Computed values

When a freestanding (110) thin film (t = 2.23 nm) of molybdenum (Mo) (Im-3m) (number of atomic layers N = 10) is calculated with DFT-r2SCAN (remark: this method missed its lab check on elements' work functions), the Φ is 4.57 eV.
We ran RPBE//r²SCAN+rVV10 on Cu(110) slab, initially bare, with O surface coverage of 5.6 atoms per square nanometre (0.72 nm² surface cell) (remark: a rebuilt layer, which a real surface needn't reach; r2SCAN+rVV10 missed its lab check on level shifts) and found that its electron work function is 4.46 eV and its change in surface work function compared with the surface before modification is 0.17 eV.